DFT results

With PBEsol+DMFT, we obtain for rhombohedral Nb<sub>3</sub>C<sub>2</sub>(0001) [R-3c, No. 167] (film 7.5 angstroms in thickness) a largest lasting moment of a d shell in the paramagnet of 0.172 μB, a largest instantaneous moment of a d shell of 1.699 μB and a mass enhancement of the quasiparticles of 1.152.

With PBEsol+DMFT, we obtain for tetragonal Nb<sub>8</sub>Co(100) [I4/mmm, No. 139] (film 4.8 angstroms in thickness) a largest lasting moment of a d shell in the paramagnet of 0.843 μB and a largest instantaneous moment of a d shell of 1.806 μB.

Calculations on substitutional W on the Fe site in tetragonal FePt<sub>3</sub> [P4/mmm, No. 123] (1 of 8 replaced) with PBEsol+DMFT yield a largest lasting moment of a d shell in the paramagnet of 2.968 μB and a largest instantaneous moment of a d shell of 3.097 μB.

With PBEsol+DMFT, we obtain for monoclinic ScCr<sub>2</sub>Te<sub>4</sub> [C2/m, No. 12] a largest lasting moment of a d shell in the paramagnet of 3.750 μB and a largest instantaneous moment of a d shell of 3.915 μB.

Calculations on rhombohedral Mn<sub>2</sub>ZnC(11-20) [R3m, No. 160] (film 5.6 angstroms in thickness) with PBEsol+DMFT yield a largest lasting moment of a d shell in the paramagnet of 2.916 μB and a largest instantaneous moment of a d shell of 3.193 μB.

Calculations on tetragonal NiCu<sub>6</sub>Zn [P4/mmm, No. 123] with PBEsol+DMFT yield a largest lasting moment of a d shell in the paramagnet of 0.111 μB, a largest instantaneous moment of a d shell of 0.965 μB and a mass enhancement of the quasiparticles of 1.250.

Calculations on orthorhombic AgMnSnSe<sub>4</sub> [Imma, No. 74] with PBEsol+DMFT yield a largest lasting moment of a d shell in the paramagnet of 3.239 μB and a largest instantaneous moment of a d shell of 3.477 μB.

With PBEsol+DMFT, we obtain for a neutral V-on-Te antisite (site 2 of 4) in TaV3Te8 [P-6m2] (36-atom cell) a largest lasting moment of a d shell in the paramagnet of 2.475 μB and a largest instantaneous moment of a d shell of 2.890 μB.

Calculations on triclinic molybdenum nitride trichloride [P-1, No. 2] with PBEsol+DMFT yield a largest lasting moment of a d shell in the paramagnet of 0.048 μB and a largest instantaneous moment of a d shell of 1.656 μB.

Calculations on P substituting for As (next to 6 Cr and 3 Pd) in CrPdAs [P-62m] (16.7% P) with PBEsol+DMFT yield a largest lasting moment of a d shell in the paramagnet of 3.245 μB and a largest instantaneous moment of a d shell of 3.543 μB.

With PBEsol+DMFT, we obtain for an atomically thin sheet of hexagonal Ni<sub>2</sub>SnTe<sub>2</sub> [P6<sub>3</sub>/mmc, No. 194] (3 ML) a largest lasting moment of a d shell in the paramagnet of 0.073 μB, a largest instantaneous moment of a d shell of 0.989 μB and a mass enhancement of the quasiparticles of 1.184.

Calculations on substitutional Cr on the vanadium site in trigonal VPt<sub>2</sub>S<sub>6</sub> [P-3m1, No. 164] (1 of 4 replaced) with PBEsol+DMFT yield a largest lasting moment of a d shell in the paramagnet of 3.028 μB and a largest instantaneous moment of a d shell of 3.280 μB.

Calculations on substitutional Co on the Ti site in Ti<sub>2</sub>AlN MAX phase (1 of 16 replaced) with PBEsol+DMFT yield a largest lasting moment of a d shell in the paramagnet of 0.923 μB and a largest instantaneous moment of a d shell of 1.611 μB.

Calculations on a neutral vanadium-on-Si antisite defect (9-fold site) in hexagonal TaVSi [P-62m, No. 189] (simulation box of 27 atoms) with PBEsol+DMFT yield a largest lasting moment of a d shell in the paramagnet of 0.406 μB and a largest instantaneous moment of a d shell of 1.895 μB.

With PBEsol+DMFT, we obtain for tetragonal YCr<sub>2</sub>CoC [P4/mmm, No. 123] a largest lasting moment of a d shell in the paramagnet of 1.633 μB and a largest instantaneous moment of a d shell of 2.453 μB.

Calculations on Fe5Ir [Cmmm] with PBEsol+DMFT yield a largest lasting moment of a d shell in the paramagnet of 2.062 μB and a largest instantaneous moment of a d shell of 2.490 μB.

Calculations on tetragonal Ni<sub>5</sub>Cu<sub>4</sub> [I4/mmm, No. 139] with PBEsol+DMFT yield a largest lasting moment of a d shell in the paramagnet of 0.284 μB and a largest instantaneous moment of a d shell of 1.012 μB.

With PBEsol+DMFT, we obtain for a neutral Co-site vacancy in monoclinic Co<sub>2</sub>Hf<sub>3</sub>Si<sub>4</sub> [C2/m, No. 12] (simulation box of 27 atoms) a largest lasting moment of a d shell in the paramagnet of 0.194 μB and a largest instantaneous moment of a d shell of 1.369 μB.

Calculations on monoclinic MnCu<sub>2</sub>Zn<sub>6</sub> [C2/m, No. 12] with PBEsol+DMFT (remark: not the ground state) yield a largest lasting moment of a d shell in the paramagnet of 2.905 μB and a largest instantaneous moment of a d shell of 3.134 μB.

With PBEsol+DMFT, we obtain for monoclinic Zr<sub>2</sub>VS<sub>4</sub>Te<sub>2</sub> [Cm, No. 8] a largest lasting moment of a d shell in the paramagnet of 1.474 μB and a largest instantaneous moment of a d shell of 2.165 μB.

Calculations on trigonal Mo<sub>2</sub>V<sub>2</sub>S<sub>3</sub>Te<sub>5</sub> [P3m1, No. 156] with PBEsol+DMFT yield a largest lasting moment of a d shell in the paramagnet of 0.822 μB and a largest instantaneous moment of a d shell of 2.042 μB.

With PBEsol+DMFT, we obtain for a neutral Co vacancy in Mn2CoGe [P4/mmm] (32-atom cell) a largest lasting moment of a d shell in the paramagnet of 2.578 μB and a largest instantaneous moment of a d shell of 3.004 μB.

Calculations on cubic Ba<sub>2</sub>NiBiO<sub>6</sub> [Fm-3m, No. 225] with PBEsol+DMFT yield a largest lasting moment of a d shell in the paramagnet of 0.231 μB and a largest instantaneous moment of a d shell of 1.268 μB.

With PBEsol+DMFT, we obtain for HfZrCo2Ni2In2 [P-4m2] a largest lasting moment of a d shell in the paramagnet of 0.678 μB, a largest instantaneous moment of a d shell of 1.515 μB and a mass enhancement of the quasiparticles of 1.958.